Computed values

rutile GeO2 (space group P42/mnm), defect pair of an As atom occupying a Ge lattice site and a Si atom occupying a Ge lattice site, charge 0, spin 1/2, about C2v symmetry, nucleus: O with 1 Si at 1.78 Å, 1 Ge at 1.93 Å and 1 As at 1.95 Å, 1.95 Å from the atom with the most spin, mean of 2 alike
functional: PBEsol on HSE06 geometries
remark: this charge is never the stable one
¹⁷O Fermi contact term: -71.9 MHz
electron–nuclear dipolar coupling constant T for ¹⁷O (A∥ = A_iso + 2T): -13.8 MHz
¹⁷O CQ: 7.66 MHz
Voronoi spin population of the atom: 0.087 electrons

the aqueous cleavage of the Ti-N bond of Ti(OH)3-NHTi(OH)3 (a cluster model of the oxidised surface of a nitride of Ti) by water, 3 further explicit waters, in pure water, hydrolysis
functional: ωB97M-V/SMD//B3LYP-D4
remark: this method missed its lab check; includes the metal's uptake of water; the metal may hold too few waters; forms with a further bridge, which can be much lower, were left out
complexation free energy at 25 °C (reactant complex minus separated reactants): -21.1 kJ mol⁻¹
Gibbs energy of activation Δ‡G from separated reactants (titanium–nitrogen bond cleavage, T = 25 °C): -7.3 kJ mol⁻¹
ΔGPC relative to isolated reactants (T = 25 °C): -84.9 kJ mol⁻¹